iron monoantimonide (space group Cmcm, #63)
functional: LAK
electronic DOS in a window of about ±0.4 eV centered on the Fermi energy: 0.580 states/eV per atom
largest atomic spin magnetic moment: 2.353 Bohr magnetons

WMoTi2Si8 (space group C222, #21)
functional: TPSS
electronic DOS in a window of about ±0.4 eV centered on the Fermi energy: 0.354 states/eV per atom